First-principles data

Compound & Space group & Method & Remark & Result & expt. \\
\hline
VCrRuGa & F-43m & GGA-PBEsol & doubtful & C12 175.4 GPa; C44 123.7 GPa; max. atomic spin moment ms 1.957 μB; Poisson's ratio (Hill) 0.312; polycrystalline longitudinal sound velocity 6.245 km s⁻¹; polycrystalline shear wave velocity 3.265 km s⁻¹ & - \\
PtCo & I41/amd & GGA-PBEsol & - & C12 222.1 GPa; C13 204.4 GPa; C33 377.7 GPa; C44 143.2 GPa; max. atomic spin moment ms 1.815 μB; Poisson's ratio (Hill) 0.322 & PtCo (CuAuI type, P4/mmm): ordered moment = 1.6 μB (for Co, ordered) \\